crystal & symmetry & theory & result \\
\hline
Rb2NaInSb2 & Ibam & HSE06 hybrid DFT & theoretical Eg^dir 1.35 eV; theoretical E_gap with SO coupling 1.15 eV; theoretical minimum direct band gap with spin-orbit coupling 1.18 eV \\
BiScBr6 & C2 & r2SCAN+rVV10 & theoretical Eg^dir 3.39 eV; theoretical E_gap with SO coupling 2.65 eV \\
Am2Ru2O7 & Fd-3m & HSE06 hybrid DFT & theoretical Eg^dir 0.49 eV \\
Cs2VSeS2 & C2/m & HSE06 hybrid DFT & theoretical Eg^dir 2.17 eV; theoretical E_gap with SO coupling 2.04 eV \\
Sr8AuSb5 & I-4 & HSE06 hybrid DFT & theoretical Eg^dir 1.40 eV; theoretical E_gap with SO coupling 0.91 eV; theoretical minimum direct band gap with spin-orbit coupling 1.11 eV \\
CaCoF6 & R-3 & HSE06 hybrid DFT & theoretical Eg^dir 3.83 eV \\
La2PdInO6 & P2_1/c & HSE06 hybrid DFT & theoretical Eg^dir 1.80 eV \\
ScSnF5 & Immm & HSE06 hybrid DFT & theoretical Eg^dir 5.12 eV; theoretical E_gap with SO coupling 4.20 eV; theoretical minimum direct band gap with spin-orbit coupling 5.09 eV \\